Calculated properties

Crystal; Space group; Case; Functional; Remark; Result
AlCrLa3S7; P6_3; V_S⁰ (site 3 of 3), 24-atom simulation cell, with respect to the elemental phases; r2SCAN+rVV10; doubtful: the cells may differ in a second way, such as a distortion that only some of them made, so their differences needn't come from the stated change; formation energy 4.02 eV
Sr5Ga9; C2/m; neutral Sr vacancy (18-fold site), 42-atom cell; r2SCAN; -; average DOS within approximately ±0.4 eV of the Fermi level 0.362 states/eV per atom
Al2Co3Cu2; R3m; (11-20) slab, 6.5 Å thick film; PBEsol; -; vacuum work function 4.41 eV
Ba3Fe2O9Zn; P-3m1; -; PBEsol; -; "average DOS within approximately ±0.4 eV of the Fermi level 0.321 states/eV per atom; spin polarisation near the Fermi level -12.85 %; maximum local spin moment 2.359 μB"